Computed values

HfTaMoC3 (No. 15) by revTPSS → calculated E_gap 0.00 eV
MoW3Se6Te2, sheet, +2% uniaxial strain in its plane, at right angles to a shortest lattice vector by DFT (PBE) (remark: doubtful) → CBM depth below vacuum 3.45 eV
CdGeO2I2 (No. 25) by PBE+D3(BJ) → mean atomic volume 22.0 Å3/atom
SnVS4, nanosheet by DFT (PBE) → net magnetic moment μ 0.12 Bohr magnetons per atom
tungstenite (WS2) (No. 194) by rev-vdW-DF2 → E_f -0.97 eV atom⁻¹; vs experiment: formation enthalpy -259.41 kJ/mol, or -0.89619 eV/atom (298 K)
Al3P2As (Imm2) by AM05 → mean atomic volume 21.3 Å3/atom
cubic CsPbBr3, -3% uniaxial strain along [110] by r2SCAN meta-GGA (remark: doubtful: the result may have an error that comes from the set-up or the analysis) → effective mass of electrons 0.24 m₀
CsCl-type CoAl by r2SCAN meta-GGA → average DOS within approximately ±0.2 eV of the Fermi level 0.346 states/eV per atom
TaMoSTe3 (No. 156), -3.6% uniaxial strain along [1-100] by rev-vdW-DF2 → mean atomic volume 23.7 Å3/atom
ZrTi3Si3Ge (No. 6) by PET-OMAD-S (machine-learned potential) → lowest zone-center optical phonon frequency (negative if imaginary) 137.8 1/cm
ScVTe10, nanosheet by DFT (PBEsol) → average DOS within approximately ±0.2 eV of the Fermi level 0.390 states/eV per atom, spin polarization ratio near the Fermi energy 36.63 %, maximum spin magnetic moment on a single atom 1.070 μB
ordered Ga0.5Al0.5Sb (No. 216) by DFT (PBEsol) (remark: doubtful: the gap is so narrow that the bands may be inverted) → mh* (harmonic average over directions) 0.065 m₀